Computed values

When a polycrystalline CsCl-type NiAl interconnect line with no liner (trench twice as deep as wide, 295 K, diffuse walls, grains as long as the conductor is wide) is calculated with r2SCAN + a Boltzmann-Landauer line model (remark: not checked against measurements; some of the line model's inputs missed their lab checks; the grain boundaries' resistance may not be converged; the grain boundaries' resistance may depend on the cell), the resistivity added by grain-boundary scattering (10 nm wide trench) is 7.47 μΩ cm and the resistivity added by grain-boundary scattering (20 nm wide trench) is 3.73 μΩ cm.